Simulation summary

SevenNet-l3i5 (machine-learned potential) run on CsSeO4 in I41/amd, (0 0 1) slab, 7.3 Å film finished: surface formation energy = 0.08 J m⁻²